Q: What does r2SCAN meta-GGA give for RhAuZn2 [P4/mmm]?
A: The unscreened Drude ħω_p is 4.84 eV, the minimum Drude plasma frequency over polarization directions is 4.39 eV, the lowest-energy plasmon is 13.17 eV, the solar absorptance of an opaque sample is 43 %, the T_vis of a 10 nm film is 28 % and the spectral width of the hyperbolic regime is 0.00 eV.

Task: estimate the r2SCAN meta-GGA result for Na2Pt3In [R-3m].
Answer: unscreened Drude ħω_p 4.75 eV, minimum Drude plasma frequency over polarization directions 4.59 eV, plasmonic figure of merit −ε′/ε″ at 633 nm 0.41, solar absorptance of an opaque sample 38 %, T_vis of a 10 nm film 29 % and spectral width of the hyperbolic regime 0.00 eV

Task: estimate the r2SCAN+rVV10 result for MgBi2 [Cmcm].
Answer: unscreened Drude ħω_p 7.19 eV, minimum Drude plasma frequency over polarization directions 5.13 eV, lowest-energy plasmon 12.90 eV, plasmonic figure of merit −ε′/ε″ at 633 nm 1.1, solar absorptance of an opaque sample 23 % and T_vis of a 10 nm film 22 %

Q: What does r2SCAN meta-GGA give for CaTaRh2 [P4/mmm]?
A: The unscreened Drude ħω_p is 4.16 eV, the minimum Drude plasma frequency over polarization directions is 3.89 eV, the lowest-energy plasmon is 11.58 eV, the solar absorptance of an opaque sample is 47 %, the T_vis of a 10 nm film is 27 % and the spectral width of the hyperbolic regime is 0.00 eV.

Task: estimate the r2SCAN+rVV10 result for Ag5Br6 [C2/m].
Answer: unscreened Drude ħω_p 1.83 eV, minimum Drude plasma frequency over polarization directions 0.56 eV, lowest-energy plasmon 1.56 eV, energy width of the transparent range above the plasmon 2.15 eV, solar absorptance of an opaque sample 70 % and T_vis of a 10 nm film 97 %

Q: What does r2SCAN meta-GGA give for Ti5Ru6In [Immm]?
A: The unscreened Drude ħω_p is 3.45 eV, the minimum Drude plasma frequency over polarization directions is 3.23 eV, the lowest-energy plasmon is 12.65 eV, the solar absorptance of an opaque sample is 44 %, the T_vis of a 10 nm film is 11 % and the spectral width of the hyperbolic regime is 0.00 eV.

Q: What does r2SCAN meta-GGA give for Ca2Au3GaAl4 [P-4m2]?
A: The unscreened Drude ħω_p is 5.68 eV, the minimum Drude plasma frequency over polarization directions is 4.28 eV, the lowest-energy plasmon is 12.86 eV, the plasmonic figure of merit −ε′/ε″ at 633 nm is 0.62, the solar absorptance of an opaque sample is 32 % and the T_vis of a 10 nm film is 32 %.

Task: estimate the r2SCAN meta-GGA result for Sc2HfRh5B2 [P4/mbm].
Answer: unscreened Drude ħω_p 3.50 eV, minimum Drude plasma frequency over polarization directions 1.40 eV, lowest-energy plasmon 13.88 eV, solar absorptance of an opaque sample 46 %, T_vis of a 10 nm film 31 % and spectral width of the hyperbolic regime 0.00 eV

Q: What does r2SCAN meta-GGA give for KBa2Bi2O7 [I4mm]?
A: The unscreened Drude ħω_p is 2.58 eV, the minimum Drude plasma frequency over polarization directions is 0.24 eV, the lowest-energy plasmon is 1.47 eV, the onset of interband transitions is 2.59 eV, the energy width of the transparent range above the plasmon is 1.13 eV and the solar absorptance of an opaque sample is 65 %.

Task: estimate the r2SCAN meta-GGA result for Sr2Ag3AuSn4 [P-4m2].
Answer: unscreened Drude ħω_p 5.30 eV, minimum Drude plasma frequency over polarization directions 4.60 eV, lowest-energy plasmon 11.71 eV, plasmonic figure of merit −ε′/ε″ at 633 nm 0.61, solar absorptance of an opaque sample 36 % and T_vis of a 10 nm film 45 %

Q: What does r2SCAN meta-GGA give for PdAu2Ga3 [Pmc21]?
A: The unscreened Drude ħω_p is 5.35 eV, the minimum Drude plasma frequency over polarization directions is 3.45 eV, the lowest-energy plasmon is 13.51 eV, the plasmonic figure of merit −ε′/ε″ at 633 nm is 0.24, the solar absorptance of an opaque sample is 31 % and the T_vis of a 10 nm film is 15 %.

Q: What does r2SCAN meta-GGA give for ZrAu4In [Cmmm]?
A: The unscreened Drude ħω_p is 4.05 eV, the minimum Drude plasma frequency over polarization directions is 3.56 eV, the lowest-energy plasmon is 11.54 eV, the solar absorptance of an opaque sample is 44 %, the T_vis of a 10 nm film is 17 % and the spectral width of the hyperbolic regime is 0.00 eV.

Q: What does r2SCAN meta-GGA give for Sc3PdGa2AlGe2 [Amm2]?
A: The unscreened Drude ħω_p is 3.07 eV, the minimum Drude plasma frequency over polarization directions is 2.61 eV, the lowest-energy plasmon is 15.43 eV, the solar absorptance of an opaque sample is 47 %, the T_vis of a 10 nm film is 20 % and the spectral width of the hyperbolic regime is 0.00 eV.

Task: estimate the r2SCAN meta-GGA result for Mg3Pd3Zn2 [Immm].
Answer: unscreened Drude ħω_p 6.06 eV, minimum Drude plasma frequency over polarization directions 4.79 eV, plasmonic figure of merit −ε′/ε″ at 633 nm 1.4, solar absorptance of an opaque sample 26 %, T_vis of a 10 nm film 37 % and mean imaginary part of the interband dielectric function from 800 to 2500 nm 44

Task: estimate the r2SCAN meta-GGA result for cerium nickel borocarbide [I4/mmm].
Answer: unscreened Drude ħω_p 4.23 eV, minimum Drude plasma frequency over polarization directions 4.03 eV, solar absorptance of an opaque sample 45 %, T_vis of a 10 nm film 23 % and mean imaginary part of the interband dielectric function from 800 to 2500 nm 23

Task: estimate the r2SCAN meta-GGA result for Hf4ZrCu [P4/mmm].
Answer: unscreened Drude ħω_p 3.71 eV, minimum Drude plasma frequency over polarization directions 3.03 eV, lowest-energy plasmon 16.62 eV, plasmonic figure of merit −ε′/ε″ at 633 nm 0.43, solar absorptance of an opaque sample 39 % and T_vis of a 10 nm film 28 %

Q: What does r2SCAN meta-GGA give for La2IrSn4 [Amm2]?
A: The unscreened Drude ħω_p is 3.33 eV, the minimum Drude plasma frequency over polarization directions is 2.11 eV, the lowest-energy plasmon is 12.90 eV, the solar absorptance of an opaque sample is 49 %, the T_vis of a 10 nm film is 28 % and the spectral width of the hyperbolic regime is 0.00 eV.

Task: estimate the r2SCAN meta-GGA result for Ca4PtIn [C2/c].
Answer: unscreened Drude ħω_p 2.47 eV, minimum Drude plasma frequency over polarization directions 2.20 eV, lowest-energy plasmon 9.90 eV, plasmonic figure of merit −ε′/ε″ at 633 nm 0.70, solar absorptance of an opaque sample 38 % and T_vis of a 10 nm film 41 %

Task: estimate the r2SCAN meta-GGA result for Sc4Pt2Zn3 [P-3m1].
Answer: unscreened Drude ħω_p 2.89 eV, minimum Drude plasma frequency over polarization directions 2.49 eV, lowest-energy plasmon 13.05 eV, plasmonic figure of merit −ε′/ε″ at 633 nm 0.61, solar absorptance of an opaque sample 41 % and T_vis of a 10 nm film 37 %

Task: estimate the r2SCAN meta-GGA result for Ba2Pt6GeB [R-3m].
Answer: unscreened Drude ħω_p 3.10 eV, minimum Drude plasma frequency over polarization directions 1.67 eV, lowest-energy plasmon 12.41 eV, solar absorptance of an opaque sample 43 %, T_vis of a 10 nm film 26 % and spectral width of the hyperbolic regime 0.00 eV

Task: estimate the r2SCAN meta-GGA result for CaMg4Sn5 [P4/mmm].
Answer: unscreened Drude ħω_p 7.98 eV, minimum Drude plasma frequency over polarization directions 5.74 eV, lowest-energy plasmon 12.92 eV, plasmonic figure of merit −ε′/ε″ at 633 nm 2.9, solar absorptance of an opaque sample 18 % and T_vis of a 10 nm film 42 %

Q: What does r2SCAN meta-GGA give for Hf4AlP [P4/mcc]?
A: The unscreened Drude ħω_p is 3.28 eV, the minimum Drude plasma frequency over polarization directions is 2.50 eV, the lowest-energy plasmon is 17.03 eV, the solar absorptance of an opaque sample is 44 %, the T_vis of a 10 nm film is 23 % and the spectral width of the hyperbolic regime is 0.00 eV.

Task: estimate the r2SCAN meta-GGA result for ScMg2Ag8 [C2/m].
Answer: unscreened Drude ħω_p 5.03 eV, minimum Drude plasma frequency over polarization directions 4.59 eV, lowest-energy plasmon 8.87 eV, plasmonic figure of merit −ε′/ε″ at 633 nm 0.81, solar absorptance of an opaque sample 28 % and T_vis of a 10 nm film 25 %

Task: estimate the r2SCAN meta-GGA result for Y8CAs3Se4 [R-3m].
Answer: unscreened Drude ħω_p 3.90 eV, minimum Drude plasma frequency over polarization directions 3.62 eV, lowest-energy plasmon 1.48 eV, energy width of the transparent range above the plasmon 0.00 eV, solar absorptance of an opaque sample 63 % and T_vis of a 10 nm film 60 %